Simulation summary

a single Cu adatom on Cu(100) with a quarter monolayer of Cl | RPBE (remark: the same calculation in r2SCAN+rVV10 missed its lab check on metal adatoms; the added element's arrangement is assumed) | adsorption energy from the free atom (negative if bound) -2.651 eV
Cu adatom on Cu(1 ML)/Mo(110), pseudomorphic | PBEsol (remark: the same calculation in r2SCAN+rVV10 missed its lab check on metal adatoms; it's partly embedded in the top layer; the added element's arrangement is assumed) | adsorption energy from the free atom (negative if bound) -3.473 eV
single Mo atom adsorbed on Ru(0001) with 1/4 of the top-layer Ru atoms replaced by Mo | PBEsol (remark: the same calculation in r2SCAN+rVV10 missed its lab check on metal adatoms; the added element's arrangement is assumed) | adsorption energy from the free atom (negative if bound) -6.262 eV